We ran r2SCAN on MgAu5 (space group P-62m) and found that its B$_{0}$ is 134 GPa.
When La$_{3}$SbO$_{7}$ (space group Cmcm, orthorhombic) is calculated with r2SCAN+rVV10, the B$_{0}$ is 131 GPa.
We ran r2SCAN+rVV10 on Ni$_{2}$Te (space group P-3m1, trigonal) and found that its B$_{0}$ is 60 GPa.
When PrPdSb (space group P63/mmc) is calculated with r2SCAN, the B$_{0}$ is 88 GPa.
When Ti$_{4}$VSi$_{3}$ (space group P-31m, trigonal) is calculated with r2SCAN, the B$_{0}$ is 157 GPa.
When hexagonal CsCdBr$_{3}$ is calculated with r2SCAN+rVV10, the B$_{0}$ is 18 GPa.
When Li2Mg3Si2 (space group R3m) is calculated with r2SCAN+rVV10, the B$_{0}$ is 52 GPa.
We ran r2SCAN on Mn$_{2}$Pd$_{3}$ (space group C2/m, monoclinic) and found that its B$_{0}$ is 139 GPa.
When Ba2ZnMoO6 (space group R-3m) is calculated with r2SCAN+U, the B$_{0}$ is 123 GPa.
We ran r2SCAN on Sr$_{6}$Pt (space group Pnma, orthorhombic) and found that its B$_{0}$ is 14 GPa.
When Mn4FeCo3 (space group Immm) is calculated with r2SCAN, the B$_{0}$ is 150 GPa.
When Na$_{2}$Te$_{4}$O$_{9}$ (space group P-1, triclinic) is calculated with r2SCAN, the B$_{0}$ is 31 GPa.
When DyCoSi$_{2}$ (space group Cmcm, orthorhombic) is calculated with r2SCAN, the B$_{0}$ is 135 GPa.
When Ag$_{6}$SiO$_{4}$(SO$_{4}$) (space group I4$_{1}$/amd, tetragonal) is calculated with r2SCAN, the B$_{0}$ is 86 GPa.
When La$_{2}$Pt$_{6}$Si (space group P-3m1, trigonal) is calculated with r2SCAN, the B$_{0}$ is 158 GPa.
When V$_{3}$Co (space group Fm-3m, cubic) is calculated with r2SCAN, the B$_{0}$ is 181 GPa.
We ran r2SCAN on Sc$_{3}$Ag$_{4}$Al$_{4}$ (space group Immm, orthorhombic) and found that its B$_{0}$ is 91 GPa.
When InSnBr3 (space group R3c) is calculated with r2SCAN+rVV10, the B$_{0}$ is 11 GPa.
When ZrCuSn2 (space group P4/nmm) is calculated with r2SCAN, the B$_{0}$ is 101 GPa.
When Y7IrPd40Sn8 (space group I4/mmm) is calculated with r2SCAN, the B$_{0}$ is 139 GPa.
When MnGeN$_{2}$ (space group Pna2$_{1}$, orthorhombic) is calculated with r2SCAN, the B$_{0}$ is 167 GPa.
When Hf$_{5}$Ge$_{4}$ (space group Pnma, orthorhombic) is calculated with r2SCAN, the B$_{0}$ is 138 GPa.
We ran PBEsol on Ba$_{2}$Nb$_{5}$O$_{9}$ (space group P4/mmm, tetragonal) and found that its B$_{0}$ is 197 GPa.
When Sr$_{2}$Rh$_{2}$Ga (space group C2/c, monoclinic) is calculated with r2SCAN, the B$_{0}$ is 68 GPa.
We ran r2SCAN on Mn4Al3B2 (space group Cmmm) and found that its B$_{0}$ is 106 GPa.
We ran r2SCAN on ScNbCN (space group R3m, rhombohedral) and found that its B$_{0}$ is 252 GPa.
When Mg8Hg3OsS12 (space group P1) is calculated with r2SCAN, the B$_{0}$ is 58 GPa.
We ran PBEsol on Hf$_{15}$PtC$_{8}$N$_{8}$ (space group P1, triclinic) and found that its B$_{0}$ is 248 GPa.
We ran r2SCAN on HfTa3C4 (space group P2/c) and found that its B$_{0}$ is 316 GPa.
We ran PBEsol on Ta11Ir4 (space group P42/mnm) and found that its B$_{0}$ is 263 GPa.
We ran r2SCAN+rVV10 on NiSn$_{15}$Te$_{16}$ (space group R3m, rhombohedral) and found that its B$_{0}$ is 34 GPa.
We ran r2SCAN on LiSCN (space group Pnma, orthorhombic) and found that its B$_{0}$ is 23 GPa.